DFT results

Co4Ga3Ge (P4/mmm), (100) surface, ending in half a plane of Co over Ga3Ge by r²SCAN -> workfunction 4.4 eV
L21 MgNi2Sb, (100) surface, terminated by 2 Ni over MgSb by r²SCAN -> workfunction 4.7 eV
V5As3 (I4/mcm), (100) surface, ending in V over As by r²SCAN -> workfunction 3.3 eV
Ba3 Ca1 Zn2 (P4mm, tetragonal), (001) surface, terminated by Ba over Zn by r²SCAN -> workfunction 2.6 eV